| formula | system | theory | remark | G(TS2, 2 H transfers) − G(separated reactants) at 25 °C [kJ/mol] |
|---|---|---|---|---|
| the aqueous cleavage of the Si-O bond of Si(OH)3-OSi(OH)3 (a cluster model of SiO2) by OH⁻ | 6 further explicit waters, etchant at 1 mol/L, associative path | r²SCAN-D4/SMD//B3LYP-D4 | this method missed its lab check; in ωB97M-V/SMD it lies below a neighboring minimum, so is no barrier from that side | 4.8 |